Computed values

With r²SCAN on r²SCAN+rVV10 geometries, we obtain for a Cl atom (bonded to 3 Ir of the surface; one of 2 alike) of the adsorbed product of the step WCl4* → WCl3* + Cl* (earlier: WCl5 dissociates at its bond to Cl) on Ir(111) (clean surface) (coverage 0.98 per nm²) (remark: the product may have lower forms) a Cl Bader charge (ground state) of -0.36 e, a QTAIM charge of Cl in the presence of the core hole, including the hole's charge of 0.02 e and an adsorbate's uptake of Bader electrons in response to core ionisation (overstates the charge transfer) of 0.70. Calculations on a single As vacancy near where HfO<sub>2</sub> meets the Ga-terminated (001) face of GaAs (7.6 Å into the GaAs from interface 1, the upper cation-terminated (001) face of GaAs against HfO2, at a site bonded to 4 Ga, Fermi level at the VBM of GaAs, against grey As) with r2SCAN (remark: one site in one model; the defect moves or rebonds away from this site; not checked against measurements) yield a formation energy (q = -3) of 5.58 eV. Calculations on the (Mg<sub>Hf</sub>–Cu<sub>i</sub>) defect complex in monoclinic hafnium oxide in P2<sub>1</sub>/c (charge +2, spin 1/2, about C1 symmetry, nucleus: Mg with 7 O at 2.02 to 2.44 Å and 1 Cu at 2.49 Å, part of the defect, 2.15 Å from the atom with the most spin) with HSE06 (remark: the isotropic part lacks core polarization) yield a ²⁵Mg Fermi contact term a<sub>iso</sub> of 2.06 MHz and a b(²⁵Mg) = (A∥ − a)/2 of -0.31 MHz. Calculations on an In atom (bonded to 6 O; 4.00 Å from the defect) at an O vacancy with one H 3.2 Å away (charge -1; as H on metal; the missing O was bonded to 4 Zn; the metals nearest to the vacant site are Zn at 1.5 Å, Zn at 1.6 Å, Zn at 2.0 Å, Zn at 2.7 Å and Zn at 3.2 Å) in indium zinc oxide (amorphous, 1 In per 3 Zn) with HSE06 on r²SCAN geometries (remark: such values missed their lab check, which had only other elements; a learned potential made the glass; it may ionize in a larger cell; metals trap two of the electrons, and in HSE06 such forms are almost never as stable as charge +1) yield a C_Q(¹¹⁵In) of -163 MHz.